Simulation summary

GeHgLi₂S₂Se₂ in Fmm2, +1% biaxial strain in the (001) plane by CHGNet 0.3.0 (machine-learned potential) -> energy relative to the unstrained cell 0.290 meV/atom, mean in-plane stress, positive in tension 0.196 GPa